[r²SCAN] Eu2Co(SO4)2(TeO3)2 (P-1): μ_0M = 0.52 T, spin polarization P at the Fermi energy = 100 %